Computed values

1. Be2HgZnS4 (space group Cm), (010) surface, 7.3 Å film: GGA-PBEsol ionization potential 6.14 eV
2. La₂S₃ (lanthanum sulfide) (space group C2/m, no. 12), (010)-oriented surface, 12.6 Å slab: HSE ionization potential 5.62 eV
3. N₂Se₂Sr₅ (100) surface (space group C2/m, no. 12), 11.5 Å slab: HSE ionization potential 3.76 eV
4. pyrite-type N₂Si (001) surface, 11.1 Å slab: rSCAN ionization potential 6.15 eV
5. Cd₃Hg₂S₃Se₂ (100) surface (space group C2, no. 5), 14.1 Å slab: DFT-LDA ionization potential 5.93 eV
6. As₂Ge₂Sr, neutral As-site vacancy in a sheet, supercell of 35 atoms: HSEsol (remark: doubtful) ionization potential 4.66 eV
7. Cl₄Cu₂KLi (001) surface (space group I222, no. 23), 16.0 Å slab: GGA-PBEsol ionization potential 5.30 eV
8. AlCl₆Sc (space group R3, no. 146), ultrathin sheet, 1L nanosheet: rev-vdW-DF2 ionization potential 8.14 eV